Computed values

O-covered Mo(110) (0.50 ML, threefold sites, 2×1), O atom (bonded to H and C; donating an H bond to O) of intact adsorbed acetylacetone (enol), coverage 0.89 × 10¹⁴ cm⁻² | r2SCAN ΔSCF on r2SCAN+rVV10 geometries (remark: its lab check passed, but had no case like this; at best metastable, as a reacted form is lower) | O 1s core-level binding energy relative to E$_F$ (calibrated against one experimental peak): 532.82 eV
coincidence interface of Al-terminated θ-CuAl2(001) with N-terminated WC-type TaN(0001), periodic interface cell with 3:15 surface cells, 15° between the lattices, TaN strain 0.1% × -3.7% | r2SCAN+rVV10 (remark: not checked against measurements; an idealized interface; the partner is strained, as a thick film wouldn't be; a lower structure may exist) | energy per unit area to cleave the CuAl$_2$ just behind its interfacial layer: 2.95 J m-2
OH-terminated m-HfO$_2$(-111) (terminal OH: 2.3 nm⁻², bridging OH: 2.3 nm⁻²), surface Hf atom (bonded to 6 O, and to N of the adsorbate; 1.5 Å below the adsorbate-free surface's top heavy atom) beside the adsorbed product of the step O-H* + O-Hf(NMe2)3* → (O)2Hf(NMe2)2* + HNMe2 (earlier: Hf(NMe2)4 binds at O-H and loses NMe2 as HNMe2), coverage 0.76 × 10¹⁴ cm⁻² | r2SCAN on r2SCAN+rVV10 geometries (remark: the product may have lower forms) | net Bader charge of the hafnium atom in the ground state: 2.63 e | Q$_{Bader}$ of Hf (final state, incl. core-hole charge): 2.75 e
amorphous Ru$_{50}$Ta$_{50}$ with one Ru atom replaced by Na, averaged over sites | r²SCAN (remark: not checked against measurements; a learned potential made the glass; only 1 site gave a value; sites were chosen for an easy hop of the host's atom) | vacancy binding energy, E$_b$, with a neighbouring Ru vacancy (positive if attractive): 0.28 eV | jump barrier into an adjacent ruthenium vacancy: 0.19 eV
isolated system of one neutral iodine atom and one neutral hafnium atom, best candidate found for the electronic ground state | scalar-relativistic r2SCAN | energy of the next electron configuration found above the lowest at 1.4 Å separation: 0.81 eV | energy of the next electron configuration found above the lowest at 1.5 Å separation: 0.77 eV | energy of the next electron configuration found above the lowest at 1.6 Å separation: 0.11 eV | energy of the next electron configuration found above the lowest at 1.8 Å separation: 0.40 eV | energy of the next electron configuration found above the lowest at 2 Å separation: 0.55 eV | energy of the next electron configuration found above the lowest at 2.2 Å separation: 0.51 eV
amorphous In-Ga-Zn oxide (In:Ga:Zn = 3:1:2), O atom (neighbours Ga at 1.87 Å (which has 3 O), In at 2.06 Å (5 O), In at 2.15 Å (6 O); 3.54 Å from the defect) at an O vacancy holding one H (charge -1; as H on metal; the missing O was bonded to 2 In, 1 Ga and 1 Zn; nearest metals Ga at 1.9 Å, Zn at 1.9 Å, In at 2.1 Å, In at 2.3 Å and In at 3.7 Å) | HSE06 ΔSCF on r2SCAN geometries (remark: not checked against measurements; a learned potential made the glass; metals trap two of the electrons, and in HSE06 such forms are almost never as stable as charge +1; without the cell's charged background, about 0.2 eV higher per unit of positive charge) | ΔE$_B$(O 1s) with respect to the pristine-film O average: -0.14 eV
amorphous SiO$_2$ surface with 1.4 free OH/nm², etch step (*O)3Si(OH) + HCl(g) → (*O)2SiCl(OH) + *OH (HCl breaking the Si-O back bond), initial d(Si-O) = 1.62, 1.64, 1.64, 1.66 Å at the reacting Si, 1.66 Å bond broken, cell area 1.45 nm² | HSE06-D3(BJ)//r2SCAN+rVV10 with a ωB97M-V cluster correction (remark: not checked against measurements; one patch of a glass that a learned potential made; one site of one small amorphous model; the surface is metastable, as it has a lower form) | adsorption energy ΔE$_{ads}$ of the unreacted species (more negative = more strongly bound): -0.42 eV
InGaZnO$_4$ with an amorphous structure, Zn atom (bonded to 4 O; 3.66 Å from the defect) at an O vacancy holding one H (charge -1; as H on metal; the missing O was bonded to 1 In, 1 Ga and 1 Zn; nearest metals Ga at 1.4 Å, In at 1.7 Å, Zn at 2.2 Å, Zn at 3.3 Å and In at 3.5 Å) | HSE06 on r2SCAN geometries (remark: such values missed their lab check; a learned potential made the glass; metals trap two of the electrons, and in HSE06 such forms are almost never as stable as charge +1) | electric quadrupole interaction constant C_Q(⁶⁷Zn): -24.0 MHz
tetragonal dititanium nitride [P4$_2$/mnm], gold diffusion via vacancies, at a Ti lattice site with a paired Ti vacancy, rich limits bounded by the pure elements or by spontaneously forming vacancies, no competing compounds included | RPBE on r2SCAN geometries (remark: the same calculation in r2SCAN missed its lab check; diffusion in real samples may be far faster) | Ti-rich activation energy for diffusion via equilibrium vacancies: 4.27 eV | N-rich activation energy for diffusion via equilibrium vacancies: 2.50 eV
beta-Ga2O3 [C2/m], Re on Ga's site, on the 4i site with 6 O neighbours at a mean 2.00 Å | r2SCAN with HSE06 band edges (remark: spin-orbit coupling matters here, and is left out; less sure for a partly filled d or f shell; an unsure finite-size correction; the carriers may be the host's own; a charge may not be stable; the host's gap may be too narrow) | charge-state transition level (+3/+4) referenced to the VBM: 0.38 eV | charge-state transition level (+3/+4) under the CBM: 3.81 eV
reaction Ni(cyclo[C(CHCH3)CHCHCHCH])(EtCp)* → Ni(EtCp)* + cyclo[C(CHCH3)CHCHCHCH]* on Ni/Si-terminated NiSi(111) | harmonic transition-state theory on optB88-vdW//rev-vdW-DF2 (remark: the same calculation in rev-vdW-DF2 missed its lab check on barriers; the barrier may be far too high, as the path may not begin at the reactant's lowest pose) | log10(k$_f$/s⁻¹) at 200 °C: 10.8 | log10(k$_f$/s⁻¹) at 300 °C: 11.5 | log10(k$_f$/s⁻¹) at 400 °C: 11.9 | log₁₀(k_−1/s⁻¹), reverse step, per site with θ = 1 for each reacting adsorbate, T = 300 °C: 0.3
gaseous SF6 | PBE0-D3(BJ) | dipole moment μ: 0.00 D | highest occupied molecular orbital eigenvalue, ε$_{HOMO}$: -12.38 eV | theoretical H-L gap: 11.00 eV | E$_{ZPVE}$: 55.7 kJ/mol | standard molar entropy S°_m(298 K): 292 J/(mol K) | harmonic wavenumber of the strongest infrared band: 952 1/cm
alpha-phase Al$_2$O$_3$ with a clean exposed (0001) plane, ordered monolayer of the phosphonic acid C18H39O3P (R-PO(OH)2 → RPO3H* + H*, R = octadecyl, H* on a surface anion) | optB88-vdW on rev-vdW-DF2 geometries (remark: this kind of calculation missed its lab check; at one density or more, protons moved, so the layer isn't quite the equation's product; at one density or more, includes a rearrangement of the surface) | energetically most favorable coverage on a per-molecule basis (out of 2.56, 3.41 and 5.11): 2.56 molecules/nm²
reaction SiI* → I* + Si* on Si-terminated MnP-type RhSi(011) (axes b < a < c) | optB88-vdW//rev-vdW-DF2 (remark: not checked against measurements) | ΔE$_{rxn}$ (species adsorbed separately): -0.34 eV
cluster of 5 Ir atoms on W(110), lowest-energy isomer identified, without surface reaction | RPBE (remark: the same calculation in r2SCAN+rVV10 missed its lab check) | energy gain per atom on clustering of isolated adatoms (positive if clustering is favorable): 0.15 eV | detachment energy of one atom to an isolated adatom: 0.30 eV | formation energy per atom relative to the bulk metal: -0.62 eV | average energy per atom needed to remove all atoms of the cluster from the surface to vacuum as free atoms: 7.15 eV | energy cost of dividing into two surface-bound clusters with 3 and 2 atoms: 0.67 eV
the reaction Ru(tmm)(CO)3(g) + 4 NH3(g) → Ru(s) + 4 HCN(g) + 3 CO(g) + 7 H2(g), tmm: trimethylenemethane | CCSD(T) with measured sublimation enthalpies | reaction enthalpy ΔH at T = 298 K: 7.98 eV